DD-PBE0 on HSE06 geometries gives the strontium-titanium pair (Sr_Hf–Ti_Hf) in HZO in Pc (polar orthorhombic phase, Hf and Zr in alternate (001) planes, charge -1, spin 1/2, about C1 symmetry, nucleus: Sr with 8 O at 2.33 to 3.02 Å, part of the defect, 2.33 Å from the atom with the most spin) (remark: this charge is never the stable one; the isotropic part lacks core polarization) an isotropic ⁸⁷Sr hyperfine coupling constant of -18.9 MHz and a ⁸⁷Sr anisotropic hyperfine coupling b (A∥ = a + 2b) of -6.74 MHz.
r2SCAN on HSE06 geometries predicts that a strontium-on-aluminum substitution (Sr_Al) in w-aluminum nitride (charge +1, spin 1, about Cs symmetry, nucleus: Sr with 5 N at 2.28 to 2.90 Å, part of the defect, 2.3 Å from the atom with the most spin) (remark: the isotropic part lacks core polarization) has an isotropic ⁸⁷Sr hyperfine coupling constant of -16.6 MHz and a ⁸⁷Sr anisotropic hyperfine coupling b (A∥ = a + 2b) of -5.54 MHz.